crystal, case, theory, remark, result
"SiO2(101) (α-cristobalite, single SiOH: 4.9 nm⁻²)", "Zr atom (bonded to 4 O, and to O of the surface) of intact adsorbed Zr(OEt)4, θ = 0.61 nm⁻²", PBEsol ΔSCF on r²SCAN+rVV10 geometries, not checked against measurements; less sure for a transition metal in a compound, core-level Zr 3d5/2 binding-energy shift (relative to Zr bonded to 4 O in gaseous Zr(OEt)4) 0.25 eV
bare monoclinic ZrO2(-111), "surface Zr atom (bonded to 6 O, and to C and F of the adsorbate; 1.3 Å below the adsorbate-free surface's top heavy atom) beside intact adsorbed hexafluorobutadiene, coverage 0.75 per nm²", HSE06 ΔSCF on r²SCAN+rVV10 geometries, "its lab check passed, but had no case like this; at best metastable, as a reacted form is lower; less sure for a transition metal in a compound", Zr 3d5/2 chemical shift referenced to the substrate's own Zr 3d5/2 line -0.29 eV